Q: What does r2SCAN+rVV10 give for I8La2Sn (C2/m, no. 12)?
A: The net magnetic moment μ is 0.00 Bohr magnetons per atom.